Computed values

Q: What does harmonic transition-state theory on RPBE//rev-vdW-DF2 give for the surface reaction CHCHC(CC)CHCHCC* + O* ⟶ CCHC(CC)CHCHCC* + OH* on the Ru(0001) slab?
A: The log10(k_f/s⁻¹) at 200 °C, per site at unit coverages is -0.3, the log10(k_f/s⁻¹) at 300 °C, per site at unit coverages is 2.1, the log10(k_f/s⁻¹) at 400 °C, per site at unit coverages is 3.8 and the base-10 logarithm of the per-site reverse rate constant in s⁻¹ at 300 °C and unit coverages is 5.3.

Task: estimate the harmonic transition-state theory on optB88-vdW//rev-vdW-DF2 result for the surface reaction MoO(C6H6)_ads → Mo(C6H6)_ads + O_ads on single-crystal Mo(111) (remark: the same calculation in rev-vdW-DF2 missed its lab check on barriers).
Answer: log10(k_f/s⁻¹) at 200 °C 5.7, log10(k_f/s⁻¹) at 300 °C 7.0, log10(k_f/s⁻¹) at 400 °C 7.9 and base-10 logarithm of the per-site reverse rate constant in s⁻¹ at 300 °C and unit coverages 6.3